crystal	space group	case	method	remark	result
monoclinic Sb6Se6Te2S	Cm	-	LDA	doubtful: it includes the strain energy of another functional's geometry	Sb2Se2Te–Sb2Se2S mixing energy (R3m endmembers as reference) 3.283 meV atom⁻¹
Co2HfSi2	I4/mmm	Sr substituting for Hf, 1 in 5	HSE06	-	DOS within ~0.4 eV of EF 0.272 states/eV per atom